Computed values

1. NdPtAl (space group Pnma): r2SCAN meta-GGA (remark: 4f moments left out) net magnetization 0.00 μ_B/atom
2. Tl<sub>2</sub>BiAs (space group I-42d): r²SCAN+rVV10 net magnetization 0.00 μ_B/atom